| Compound | System | Method | Remark | Effective correlation energy U (charge 0) [eV] |
|---|---|---|---|---|
| C on Si's site near the interface of nitrided SiO2 on the polar faces of 4H-SiC | 1.1 Å into the 4H-SiC from interface 2, the C face, (000-1), of 4H-SiC against nitrided SiO2, at a site bonded to 2 C + 2 N | TASK | one site in one model; includes a wider rearrangement of the stack; its rebonding leaves an atom further out short of a bond; the same calculation in HSE06 missed its lab check | 0.85 |